* SrScS₂ (space group R3̄m, #166): r2SCAN B0 75 GPa
* Hf3SnS5Se3 (space group P3m1): PET-OMAD-S+D3(BJ) (machine-learned potential) B0 45 GPa
* Ga₃PAs₂ (space group P3̄m1, #164): PET-OMat-S (machine-learned potential) B0 74 GPa
* Ca₈Rh (space group Fm3̄m, #225): LDA B0 25 GPa
* Sr₆TaO₈ (space group Fm3̄m, #225): SevenNet-l3i5 (machine-learned potential) B0 73 GPa
* Pt₇Al₃ (space group C2/m, #12): EAM (force field) B0 234 GPa
* TiGaCl₆ (space group R3̄, #148): LDA B0 45 GPa
* TiNb₃P₄ (space group Pmm2, #25): PBEsol B0 173 GPa
* Mg₂ZrSnO₆ (space group R3, #146): rigid-ion Morse (force field) B0 184 GPa
* AgCo4Ni3 (space group C2/m): SevenNet-l3i5 (machine-learned potential) B0 193 GPa
* WPtSe₂Te₂ (space group P3̄m1, #164): vdW-DF-C09 (remark: doubtful: differences from other cells or methods may come from unequal k-meshes, smearings or other settings) B0 53 GPa
* YAgSe₂ (space group R3̄m, #166): rVV10 B0 60 GPa